We ran PBEsol on a neutral As vacancy (site 1 of 4) in monoclinic Ga2Al3As4Sb [#8] (supercell size: 30 atoms, reference: pure elements) (remark: doubtful: it includes the strain energy of another functional's geometry) and found that its ΔEf is 3.19 eV.